{"formula": "Sr2ZnGa3", "sg": "Cm", "xc": "r2SCAN", "formation energy from the elements [eV atom⁻¹]": -0.50}
{"formula": "Am₆UO₁₂", "sg": "R-3", "xc": "r2SCAN", "net magnetization [μB per atom]": 1.89}
{"formula": "LaTe₂", "sg": "Immm", "xc": "r²SCAN+rVV10 shifted to the HSE06 gap", "refractive index in the long-wavelength limit": 3.11, "optical permittivity ε_opt": 9.66, "RI at 589 nm": 3.27, "Δn (long-wavelength limit)": 0.507, "birefringence value (Δn) at λ = 589 nm": 0.467, "direct optical absorption onset E_onset at 1 μm⁻¹ [eV]": 0.99}
{"formula": "Y4Pt3Cu", "sg": "Pm", "xc": "r2SCAN", "remark": "metallic, and in good metals electrons carry most of the heat", "B/G": 3.06, "speed of longitudinal sound waves [km s⁻¹]": 3.88, "shear-wave speed c_s [km s⁻¹]": 1.85, "average sound velocity [km s⁻¹]": 2.08, "Debye temp. [K]": 221, "amorphous limit of the lattice thermal conductivity [W/(m K)]": 0.54}
{"formula": "C₅H₅AgClN₅O₄", "sg": "P-1", "xc": "r²SCAN+rVV10 shifted to the HSE06 gap", "refractive index in the long-wavelength limit": 1.81, "optical permittivity ε_opt": 3.27, "RI at 589 nm": 1.85, "Δn (long-wavelength limit)": 0.363, "birefringence value (Δn) at λ = 589 nm": 0.412, "V-number": 25}
{"formula": "Sc4MgPdCu2", "sg": "R-3m", "xc": "r2SCAN", "volume [Å^3/atom]": 18.6}
{"formula": "SnAgBa₃", "sg": "P2₁/m", "xc": "r2SCAN", "density of states at the Fermi energy [per eV per atom]": 0.43}
{"formula": "SnCs₆Cl₈", "sg": "R-3", "xc": "r²SCAN+rVV10", "⟨V_Bader⟩(Cs) [Å^3]": 37.3, "⟨V_Bader⟩(Sn) [Å^3]": 22.2, "⟨V_Bader⟩(Cl) [Å^3]": 35.6}
{"formula": "GeTe₃", "sg": "Pmm2", "xc": "r²SCAN+rVV10", "Im ε_inter at ħω = 3 eV": 8.2, "Im ε_inter at ħω = 5 eV": 2.2}
{"formula": "MnNa₅O₄", "sg": "Pmn2₁", "xc": "r²SCAN+U", "single-crystal elastic constant C44 [GPa]": 22.2, "single-crystal elastic constant C55 [GPa]": 34.8, "single-crystal elastic constant C66 [GPa]": 36.2}
{"formula": "Au₃KSeS", "sg": "P3m1", "xc": "r²SCAN+rVV10", "⟨V_Bader⟩(K) [Å^3]": 22.8, "⟨V_Bader⟩(Au) [Å^3]": 27.4, "⟨V_Bader⟩(Se) [Å^3]": 27.4, "⟨V_Bader⟩(S) [Å^3]": 24.6}
{"formula": "hcp Eu", "sg": "P63/mmc", "xc": "r2SCAN", "⟨V_Bader⟩(Eu) [Å^3]": 42.3}